Calculated properties

| Compound | Symmetry | System | Functional | Remark | Result |
|---|---|---|---|---|---|
| GaRuU | P-62m | (10-10) facet, 17.4 Å slab | DFT (LDA) | - | E_vac − EF 3.70 eV |
| InRh2Fe | Fm-3m | (110) facet, 6.5 Å slab | DFT-PBEsol | - | E_vac − EF 4.72 eV |
| ZrHf3O8 | C2/m | neutral V_O center (site 3 of 3), pure-element reservoirs, 36-atom supercell | DFT-r2SCAN | doubtful: two programs disagree under PBEsol | energy of formation 7.26 eV |
| Ta5CN4 | P-6m2 | F_N center (site 2 of 2), 1 in every 16 substituted | DFT-r2SCAN | - | density of electronic states g(E) within roughly 0.4 eV on either side of the Fermi level 0.208 states/eV per atom |
| Sr3STeSe | P2/m | - | DFT-PBEsol | - | hole eff. mass (directional harmonic avg.) 0.405 m₀; Voigt–Reuss–Hill shear modulus 27.43 GPa; Young's modulus (Voigt–Reuss–Hill average) 68.11 GPa; maximum zone-centre vibrational frequency of the computational cell 220.2 cm^-1; Hill-averaged Poisson ratio 0.241; vL (polycrystal) 4.225 km s⁻¹ |
| GaBaLiP2 | C2/m | (100) facet, 10.8 Å slab | vdW-DF-C09 | - | valence band maximum below the vacuum level 2.98 eV |
| MoNi6Al | P4/mmm | neutral Mo vacancy, 32-atom cell, from the pure elements | r2SCAN+SOC | - | energy of formation 0.92 eV |
| Ca3Ga2Ge2 | Immm | (010) surface, 11.1 Å film | DFT-PBEsol | - | calculated band-gap energy 0.00 eV |
| AgYCd2 | Imm2 | - | DFT-HSE06 | - | cell volume per atom 22.0 Å³ per atom |
| PtPd8As2 | C2/m | (110) surface, 7.7 Å film | MACE-MPA-0 (machine-learned potential) | - | γ_surf 1.23 J/m2 |
| Al5NP4 | I-4 | neutral N_P center, pure-element reservoirs, 30-atom supercell | DFT-r2SCAN | - | energy of formation -0.27 eV |
| PtPd8Sn2 | - | (001) film, about 12 Å thick (on the ordered crystal's own axes), with Au for the outermost Pd | DFT-PBEsol | - | E_vac − EF 4.82 eV |
| chalcopyrite ZnSiP2 | I-42d | Ru_Zn center, Ru doping level: 10% | DFT-PBEsol | - | net spin magnetisation per cell 1.998 μB; maximum site-projected spin moment 0.658 μB |
| V5B2Ge | I4/mcm | - | DFT-HSE06 | - | density of electronic states g(E) within roughly 0.4 eV on either side of the Fermi level 0.322 states/eV per atom |
| In2Ag2AuPd2 | C2/m | (110) facet, 11.3 Å slab | HSE03 | - | density of electronic states g(E) within roughly 0.2 eV on either side of the Fermi level 0.307 states/eV per atom |
| Pt3MnO8 | R-3m | two-dimensional structure, 2-layer-thick film | optB88-vdW | not the ground state | magnetic moment 0.25 Bohr magnetons per atom |
| SnTi2 | P6_3/mmc | Lu_Sn center, 1 in every 12 substituted | BEEF-vdW | doubtful: it includes the strain energy of another functional's geometry | ΔE_sub 2.11 eV |
| CaMg2Rh | Pnma | neutral Mg-on-Ca antisite, 32-atom cell, from the pure elements | DFT-HSE06 | doubtful: it includes the strain energy of another functional's geometry | energy of formation 0.32 eV |
| Mo3Te2Se4 | Cm | - | r2SCAN+D3(BJ) | - | volumetric mass density 7.154 g/cm³; average nearest-neighbour interatomic distance 2.569 Å; unit-cell edge length a 13.56 Å; b lattice parameter 3.383 Å; c-axis lattice parameter 10.31 Å; angle β between the conventional lattice vectors a and c 122.6 degrees |
| Sr5As3 | P6_3/mcm | Ge_As center, 1 in every 12 substituted | BEEF-vdW | - | density of electronic states g(E) within roughly 0.4 eV on either side of the Fermi level 0.258 states/eV per atom |
| SrSb2Se4 | Fdd2 | I_Se center (4-fold site), 1 in every 16 substituted | DFT (LDA) | - | calculated largest energy gap near the Fermi level 0.832 eV; calculated electronic gap between occupied and empty levels 0.000 eV |
| TiVB2 | Pm | - | DFT (LDA) | - | density of electronic states g(E) within roughly 0.4 eV on either side of the Fermi level 0.451 states/eV per atom |
| SnPdZr | P6_3/mmc | neutral V_Pd center, pure-element reservoirs, 36-atom supercell | DFT-PBEsol | - | energy of formation 1.66 eV |
| Ni5Nb | F-43m | - | DFT-HSE06 | - | density of electronic states g(E) within roughly 0.4 eV on either side of the Fermi level 0.467 states/eV per atom; Voigt–Reuss–Hill shear modulus 106.6 GPa; Young's modulus (Voigt–Reuss–Hill average) 277.1 GPa; elastic modulus C11 359.4 GPa; elastic modulus C12 166.4 GPa; elastic modulus C44 113.9 GPa |
| Nb3Ti3Ge4 | C2 | Ga_Ge center (site 2 of 3), 1 in every 12 substituted | DFT-r2SCAN | - | density of electronic states g(E) within roughly 0.4 eV on either side of the Fermi level 0.427 states/eV per atom |
| Sn2Ge5Si9 | P1 | neutral V_Si center (site 2 of 9), pure-element reservoirs, 32-atom supercell | DFT-r2SCAN | - | energy of formation 2.01 eV |
| PtCoZr4 | P4/mcc | - | EAM (force field) | - | cell volume per atom 19.6 Å³ per atom |
| L12 TiPt3 | Pm-3m | Sn substituting for Pt, 1 in 24 | MACE-MPA-0 (machine-learned potential) | - | ΔE_sub 1.53 eV |
| Zn3Se2Te | P3m1 | - | DFT-HSE06 | - | calculated largest energy gap near the Fermi level 1.529 eV; calculated electronic gap between occupied and empty levels 1.529 eV |
| Nb2Mn3Ge | P63/mmc | Ta substituting for Nb, 1 in 12 | PBEsol+DMFT | - | largest screened d-shell local moment in the paramagnetic phase 1.322 μB; highest instantaneous on-site magnetic moment of the d electrons 2.376 μB |
| Au4In3Sb3 | P3m1 | Cd substituting for Au (site 3 of 4), 25% Cd | vdW-DF-cx | - | density of electronic states g(E) within roughly 0.4 eV on either side of the Fermi level 0.421 states/eV per atom |
| KRb2OCl | Cmcm | (110) facet, 11.8 Å slab | DFT-HSE06 | - | valence band maximum below the vacuum level 2.68 eV |